Calculated properties

BaCdS<sub>2</sub> [Pnma, No. 62] | an optimally tuned hybrid with spin-orbit coupling | calculated band gap: 3.22 eV